Computed values

Calculations on Co9Cl (P4/nmm) with PBE yield a magnetic moment of 1.53 μB per atom.

With r²SCAN, we obtain for GaSrBO4 (Cc, #9) a magnetic moment of 0.00 μB per atom.

Calculations on MgNa2F4 (Fd-3m, #227) with r²SCAN yield a magnetic moment of 0.00 μB per atom.

With PBE, we obtain for SnPtLu (P-62m, #189) a magnetic moment of 0.00 μB per atom.

With r²SCAN, we obtain for BaZn8 (Fm-3m) a magnetic moment of 0.00 μB per atom.

Calculations on TcMoW3N3 (P3m1, #156) with r²SCAN yield a magnetic moment of 0.00 μB per atom.

Calculations on BeZnGe2N4 (Amm2, #38) with r2SCANh yield a magnetic moment of 0.00 μB per atom.

With r2SCAN+rVV10, we obtain for YHBr (R-3m, #166) a magnetic moment of 0.00 μB per atom.